- Hf4Se5Te3 (Cm, No. 8), Se-site P (site 3 of 5), doped with 10% phosphorus: PBE+D3(BJ) electronic DOS in a window of about ±0.4 eV centered on the Fermi energy 0.214 states/eV per atom
- GaSbTe3 (R3m, No. 160), Ga-site Pb, doped with 25% lead: rev-vdW-DF2 electronic DOS in a window of about ±0.4 eV centered on the Fermi energy 0.423 states/eV per atom
- PtNiSi2 (platinum nickel silicide) (Pmn2_1, No. 31): LDA electronic DOS in a window of about ±0.4 eV centered on the Fermi energy 0.272 states/eV per atom
- VMoCo2Si2 (vanadium molybdenum cobalt silicide) (P-4m2, No. 115): AM05 (remark: doubtful) electronic DOS in a window of about ±0.4 eV centered on the Fermi energy 0.734 states/eV per atom